Calculated properties

SrMnSi (space group P4/nmm) by PBEsol (remark: without LO-TO splitting) -> ω_max(Γ) 376 cm-1
Ga2Se5 (space group C2/m) by PET-MAD-S 1.6+D3(BJ) (machine-learned potential) (remark: without LO-TO splitting) -> ω_max(Γ) 310 cm-1
YAgS2 (space group P3m1) by PET-OMat-S (machine-learned potential) (remark: without LO-TO splitting) -> ω_max(Γ) 306 cm-1
Na2ThAs2 (space group P-3m1) by PBEsol (remark: without LO-TO splitting) -> ω_max(Γ) 197 cm-1
LaYAgZn (space group F-43m) by MACE-MPA-0 (machine-learned potential) (remark: without LO-TO splitting) -> ω_max(Γ) 110 cm-1
Zr4IrGa (space group I422) by PBEsol (remark: without LO-TO splitting) -> ω_max(Γ) 248 cm-1
InGaSTe (space group R3m) by PET-MAD-S 1.6+D3(BJ) (machine-learned potential) (remark: without LO-TO splitting) -> ω_max(Γ) 278 cm-1
LaHfAu2Ga2 (space group P-6m2) by PBEsol (remark: without LO-TO splitting) -> ω_max(Γ) 211 cm-1
FeRh3Al2 (space group P4/mmm) by MACE-MPA-0 (machine-learned potential) (remark: without LO-TO splitting) -> ω_max(Γ) 345 cm-1
TiTaMoAl (space group P4mm) by PBEsol (remark: without LO-TO splitting) -> ω_max(Γ) 313 cm-1
Sc6Ru5Sn (space group Immm) by PET-OMat-S (machine-learned potential) (remark: without LO-TO splitting) -> ω_max(Γ) 287 cm-1
CoNi5Cu4 (space group P4/mmm) by PBEsol (remark: without LO-TO splitting) -> ω_max(Γ) 298 cm-1
Y3PdZn3Si2 (space group P-62m) by PET-OMat-S (machine-learned potential) (remark: without LO-TO splitting) -> ω_max(Γ) 286 cm-1
MgCd2S2Te (space group P3m1) by PET-MAD-S 1.6 (machine-learned potential) (remark: without LO-TO splitting) -> ω_max(Γ) 308 cm-1
RbCaBrI2 (space group P21/m) by PBEsol (remark: without LO-TO splitting) -> ω_max(Γ) 223 cm-1
SrAg2GaS4 (space group I-42m) by MACE-MPA-0 (machine-learned potential) (remark: without LO-TO splitting) -> ω_max(Γ) 309 cm-1
Mn2SSe2 (space group R-3m) by r²SCAN+rVV10 (remark: without LO-TO splitting) -> ω_max(Γ) 264 cm-1
Fe5Co4Pd (space group P4/m) by PBEsol (remark: without LO-TO splitting) -> ω_max(Γ) 286 cm-1
LaIr4Ge6 (space group I-42m) by PET-OMat-S (machine-learned potential) (remark: without LO-TO splitting) -> ω_max(Γ) 279 cm-1
BaCa3Pd (space group I4mm) by PET-OMat-S (machine-learned potential) (remark: without LO-TO splitting) -> ω_max(Γ) 183 cm-1
Cu6Zn5Ge (space group P2/m) by PBEsol (remark: without LO-TO splitting) -> ω_max(Γ) 225 cm-1
V2MnRu3 (space group P4/mmm) by PBEsol (remark: not the ground state; without LO-TO splitting) -> ω_max(Γ) 272 cm-1
MgPd5Ag4 (space group P4/mmm) by PBEsol (remark: without LO-TO splitting) -> ω_max(Γ) 279 cm-1
Sr3PdSn3Bi2 (space group P-62m) by PBEsol (remark: without LO-TO splitting) -> ω_max(Γ) 143 cm-1
TiSbSe4 (space group C2/m) by rVV10 (remark: without LO-TO splitting) -> ω_max(Γ) 249 cm-1
RaCd2Sb2 (space group P-3m1) by PBEsol (remark: without LO-TO splitting) -> ω_max(Γ) 136 cm-1
Mg5LaY2 (space group I4/mmm) by PET-OMAD-S (machine-learned potential) (remark: without LO-TO splitting) -> ω_max(Γ) 218 cm-1
PtAgCu2 (space group I4/mmm) by MACE-MPA-0 (machine-learned potential) (remark: without LO-TO splitting) -> ω_max(Γ) 202 cm-1
FePtCu2 (space group P4mm) by PBEsol (remark: without LO-TO splitting) -> ω_max(Γ) 263 cm-1
Sc5PdGa4 (space group P4/mmm) by PBEsol (remark: without LO-TO splitting) -> ω_max(Γ) 261 cm-1
Cd3Hg2S4Se (space group I-4m2) by PET-MAD-S 1.6+D3(BJ) (machine-learned potential) (remark: without LO-TO splitting) -> ω_max(Γ) 286 cm-1
ZrNi3Zn2 (space group P-3m1) by MACE-MPA-0 (machine-learned potential) (remark: without LO-TO splitting) -> ω_max(Γ) 228 cm-1